{"compound": "monoclinic HfO2", "space_group": "P21/c", "system": "Zr on Hf's site next to a vacancy of O, charge +1, spin 1/2, on the O site with 3 Hf at a mean 2.08 Å, about C1 symmetry, nucleus: Hf with 7 O at 2.05 to 2.25 Å, 3.4 Å from the atom with the most spin", "method": "DD-PBE0 on HSE06 geometries", "remark": "the isotropic part lacks core polarization", "¹⁷⁷Hf isotropic hyperfine parameter a_iso [MHz]": 14.1, "dipolar ¹⁷⁷Hf hyperfine coupling constant T (A∥ = a_iso + 2T) [MHz]": 0.40}